{"compound": "monoclinic Mg2Ga2Al3", "space_group": "C2/m", "system": "(010) face, 10.1 Å film", "method": "PBEsol", "surface energy σ [J m-2]": 1.02}
{"compound": "Ti3Pt2NiSi3", "space_group": "Imm2", "system": "(100) surface, 8.1 Å film", "method": "PBEsol", "surface energy σ [J m-2]": 2.36}